Computed values

## Fe2CoNi (Cmcm), (001) surface, 6.2 Å film
PET-OMat-S (machine-learned potential) results
surface energy: 2.10 J/m²

## PdTa2S4Se2 (Cm)
PET-MAD-S 1.6 (machine-learned potential) results
remark: doubtful: it includes the strain energy of another functional's geometry
formation energy: -0.92 eV per atom

## AlTaO4 (C2/c, No. 15), (0 1 0) surface plane, film 15.0 angstroms in thickness
HSE06@PBE results
calculated band gap: 5.04 eV

## ordered LiTa0.5Nb0.5O3 (R3, No. 146)
HSE06+D3(BJ)-ATM results
calculated widest gap near the Fermi level: 5.651 eV
calculated gap between filled and empty levels: 5.651 eV

## ordered InTe0.5Se0.5 (R3m, No. 160)
PBE+D4 results
volume: 32.0 Å³ per atom

## LuFe2 (Fd-3m, No. 227), Zn atom occupying a Fe lattice site (Zn_Fe), site fraction 1/16
PET-OMat-S (machine-learned potential) results
substitution energy: 0.05 eV

## CdPSe3 (R-3, No. 148), atomically thin sheet, 2-layer-thick film
rev-vdW-DF2 results
cleavage energy: 0.28 J/m²

## CoCrSi2 (P21), (001) surface, 9.1 Å film
DFT (PBE) results
mean distance to the nearest neighbour: 2.328 Å
distance between the film's outermost nuclei: 7.952 Å
shortest distance between two atoms: 2.260 Å

## TaMo4 (R-3m, No. 166), (0001) surface plane, film 4.6 angstroms in thickness
PET-OMat-S (machine-learned potential) results
surface energy: 2.80 J/m²

## TiPdSi2 (Pmn21, No. 31), (1 0 0) surface plane, film 5.9 angstroms in thickness
r2SCAN+rVV10 results
remark: doubtful: it includes the strain energy of another functional's geometry
surface energy: 1.46 J/m²

## diamond (C), (1 1 0) surface plane, 3.8 Å slab, dangling bonds saturated with H
non-SCC DFTB+LJ (tight binding) results
calculated band gap: 9.63 eV
observed: bulk C (diamond, Fd-3m): band gap = 5.4 eV (0 K)

## Ga2AlNAs2 (Imm2), (010) surface, 5.7 Å film
DFT (PBE) results
work function: 4.48 eV

## Ca2PI (R-3m, No. 166), (11-20) surface plane, film 12.9 angstroms in thickness
DFT (LDA) results
remark: doubtful: it includes the strain energy of another functional's geometry
surface energy: 0.81 J/m²

## hcp Ti, (0001) surface plane, film 20.4 angstroms in thickness
DFT (PBE) results
calculated band gap: 0.00 eV
observed: bulk Ti (P63/mmc): band gap = 0 eV (a metal, no gap)

## beta-GeTe, (1 0 0) surface plane, film 12.0 angstroms in thickness
DFT (PBEsol) results
remark: doubtful: the cells may differ in a second way, such as a distortion that only some of them made, so their differences needn't come from the stated change
surface energy: 0.22 J/m²

## RuCuAl3 (I4mm, No. 107), Sn atom occupying an Al lattice site (Sn_Al) (next to 2 Al, 4 Cu and 4 Ru), site fraction 1/15
DFT (PBE) results
substitution energy: 1.48 eV

## CuTaS3 (Pnma, No. 62), (0 0 1) surface plane, film 17.5 angstroms in thickness
DFT (PBEsol) results
mean distance to the nearest neighbour: 2.266 Å
distance between the film's outermost nuclei: 15.49 Å
shortest distance between two atoms: 2.244 Å

## CdO (Cmc21, No. 36), at a (11-20) biaxial strain of +1%
DFT (PBEsol) results
remark: doubtful
lattice constant a: 3.586 Å

## tetragonal LiInO2, (1 0 0) surface plane, film 6.5 angstroms in thickness
DFT (r2SCAN) results
electron affinity: 3.25 eV

## Bi4Sb2S9, atomically thin sheet
DFT (PBEsol) results
electron affinity: 5.31 eV

## ordered Mg0.6Zn0.4O (R-3m, No. 166), neutral vacant Mg site (Va_Mg) (site 2 of 2), 40-atom simulation cell, with respect to the elemental phases
DFT (PBEsol) results
formation energy: 8.15 eV

## ordered ZrSSe0.5Te0.5 (P3m1, No. 156), neutral Se-on-Te antisite defect (Se_Te), 24-site supercell
DFT (PBEsol) results
density of states within about 0.4 eV of the Fermi level: 0.450 states/eV per atom

## TaWO4 (Cmmm, No. 65), (0 1 0) surface plane, film 10.6 angstroms in thickness
DFT (PBE) results
work function: 4.60 eV

## ordered In0.25Ga0.75Sb0.25As0.75 (Amm2, No. 38)
DFT (PBE) results
formation energy: -0.22 eV per atom

## ordered LiCl0.5Br0.5 (P4/mmm, No. 123), Ca atom occupying a Li lattice site (Ca_Li) (next to 2 Br and 4 Cl), site fraction 1/16
DFT (PBEsol) results
remark: doubtful: it includes the strain energy of another functional's geometry
substitution energy: 1.74 eV

## SiGe (P-3m1), (11-20) surface, 9.9 Å film, hydrogen-capped
DFT (PBE) results
distance between the film's outermost nuclei other than H: 8.003 Å
shortest distance between two atoms other than H: 2.365 Å

## rutile-type IrO2, Ta atom occupying an Ir lattice site (Ta_Ir), site fraction 1/8
DFT (PBE) results
density of states within about 0.4 eV of the Fermi level: 0.403 states/eV per atom

## Zr3SiO8 (P2/m)
DFT (PBEsol) results
volume: 11.5 Å³ per atom

## Hf4C3N (R-3m), S substituting for C (site 2 of 2), 1 in 12
DFT (r2SCAN) results
lattice constant a: 3.282 Å
lattice constant c: 32.14 Å
mean distance from the doped site to its 6 nearest neighbours: 2.451 Å
change in volume per atom: 2.120 %

## ScAu2In, thin film exposing the (110) face, roughly 7 Å in thickness, outermost Au sites occupied by Li
DFT (PBEsol) results
remark: doubtful
density of states within about 0.2 eV of the Fermi level: 0.828 states/eV per atom

## ordered In0.75Ga0.25Se0.75S0.25, atomically thin sheet
DFT (r2SCAN) results
remark: doubtful
electron affinity: 4.37 eV

## Rb2S, (111) film, about 9 Å thick
HSE06@PBE results
calculated band gap: 2.58 eV